{"compound": "amorphous InGaZnO4 of low density (5.53 g/cm³)", "system": "In atom (neighbours O at 2.05, 2.11 and 2.18 Å; nearest metal Zn at 3.30 Å; 2.51 Å from the defect) with the most spin in its sphere at an O vacancy holding one H (charge 0; as H on metal; the missing O was bonded to 3 In and 1 Ga; nearest metals Ga at 1.9 Å, In at 2.3 Å, In at 2.5 Å, In at 2.8 Å and In at 2.9 Å)", "method": "HSE06 on r2SCAN geometries", "remark": "not checked against measurements; a learned potential made the glass; this method's Ga and In couplings were 30 to 70% too small in two measured radicals; the isotropic part lacks core polarization; this form is never the stable one in HSE06", "isotropic ¹¹⁵In hyperfine coupling [MHz]": 5735, "principal ¹¹⁵In hyperfine value (smallest in size) [MHz]": 5619, "principal ¹¹⁵In hyperfine value (middle in size) [MHz]": 5625, "principal ¹¹⁵In hyperfine value (largest in size) [MHz]": 5963}
{"compound": "quartz (silicon(IV) oxide)", "space_group": "P3₂21, #154", "system": "Fᵢ", "method": "DD-RSH-CAM", "distance from the F atom to its nearest neighbour, Si (charge 0) [Å]": 1.56, "distance from the F atom to its nearest neighbour, Si (charge -1) [Å]": 1.69}